rhombohedral ZnInAsSe (#160)
functional: r2SCAN+rVV10
shear modulus: 27.6 GPa
Young's modulus: 71.9 GPa
Poisson ratio: 0.30
density: 5.44 g/cm³
hydrostatic bulk modulus: 61.4 GPa
universal anisotropy index: 0.74

tetragonal Sr2Zn3AlGe4 (#115)
functional: r2SCAN
shear modulus: 35.7 GPa
Young's modulus: 90.3 GPa
Poisson ratio: 0.27
density: 5.56 g/cm³
hydrostatic bulk modulus: 64.2 GPa
universal anisotropy index: 1.1

trigonal MnInGaF6 (#149)
functional: r2SCAN+U
shear modulus: 11.3 GPa
Young's modulus: 30.7 GPa
Poisson ratio: 0.37
density: 3.94 g/cm³
hydrostatic bulk modulus: 32.9 GPa
universal anisotropy index: 1.3

C14 Laves phase ZrTc2
functional: r2SCAN
shear modulus: 33.8 GPa
Young's modulus: 96.8 GPa
Poisson ratio: 0.43
density: 9.34 g/cm³
hydrostatic bulk modulus: 228 GPa
universal anisotropy index: 0.51

SrY2S3 (P-3m1)
functional: r2SCAN
shear modulus: 45.5 GPa
Young's modulus: 115 GPa
Poisson ratio: 0.26
density: 4.37 g/cm³
hydrostatic bulk modulus: 79.9 GPa
universal anisotropy index: 1.5

rhombohedral Gd2CCl (#166)
functional: r2SCAN
shear modulus: 47.8 GPa
Young's modulus: 118 GPa
Poisson ratio: 0.23
density: 7.41 g/cm³
hydrostatic bulk modulus: 72.1 GPa
universal anisotropy index: 0.43

Ba3SmInS6 (R-3c)
functional: r2SCAN+rVV10
shear modulus: 30.8 GPa
Young's modulus: 77.8 GPa
Poisson ratio: 0.26
density: 4.90 g/cm³
hydrostatic bulk modulus: 54.1 GPa
universal anisotropy index: 0.19

fluorite-type SrCl2 (#225)
functional: r2SCAN+rVV10
shear modulus: 15.7 GPa
Young's modulus: 41.7 GPa
Poisson ratio: 0.33
density: 3.14 g/cm³
hydrostatic bulk modulus: 39.8 GPa
universal anisotropy index: 1.3
experimental value: shear modulus 14.34 GPa (fluorite, single crystal, 300 K, isotropic Hill average from single-crystal elastic constants, ultrasonic pulse), Poisson's ratio 0.327 (fluorite, 298 K, Hill average of single-crystal constants, Brillouin scattering elastic constants), density 3.052 g/cm³ (cubic, 298 K), bulk modulus 36.81 GPa (fluorite, 298 K, adiabatic, from single-crystal constants, Brillouin scattering elastic constants)

Ni5Cu4 (I4/mmm)
functional: r2SCAN
shear modulus: 76.8 GPa
Young's modulus: 204 GPa
Poisson ratio: 0.32
density: 9.30 g/cm³
hydrostatic bulk modulus: 194 GPa
universal anisotropy index: 1.4

triclinic C7H12O10PbS (#2)
functional: r2SCAN+rVV10
shear modulus: 11.5 GPa
Young's modulus: 30.7 GPa
Poisson ratio: 0.34
density: 2.79 g/cm³
hydrostatic bulk modulus: 30.1 GPa
universal anisotropy index: 2.5

tetragonal Y2GaAlC (#123)
functional: r2SCAN
shear modulus: 73.1 GPa
Young's modulus: 176 GPa
Poisson ratio: 0.20
density: 4.94 g/cm³
hydrostatic bulk modulus: 96.8 GPa
universal anisotropy index: 0.31

Sc4Co3Pt (Pmmm)
functional: r2SCAN
shear modulus: 65.8 GPa
Young's modulus: 165 GPa
Poisson ratio: 0.26
density: 7.09 g/cm³
hydrostatic bulk modulus: 113 GPa
universal anisotropy index: 0.00